Q: What does HSE06 give for a bismuth dopant on an indium site (BiIn) in fluorite-type In<sub>2</sub>Au (1 in 16)?
A: The density of states within about 0.4 eV of the Fermi level is 0.306 states/eV per atom.

Q: What does HSE06 give for a neutral molybdenum vacancy (VMo) (site 2 of 5) in AlMo<sub>14</sub>W in P4/mmm (32-atom cell)?
A: The density of states within about 0.4 eV of the Fermi level is 0.531 states/eV per atom.

Task: estimate the LDA result for InGeTe<sub>3</sub> in P2<sub>1</sub>/m.
Answer: volume 29.8 Å³ per atom

Q: What does HSE06 give for an iodine dopant on a selenium site (I<sub>Se</sub>) in a sheet of VSe<sub>2</sub> (1 in 24)?
A: The calculated widest gap near the Fermi level is 0.582 eV, the calculated gap between filled and empty levels is 0.582 eV, the net spin moment of the cell is 13 μB and the largest spin moment on one atom is 1.491 μB.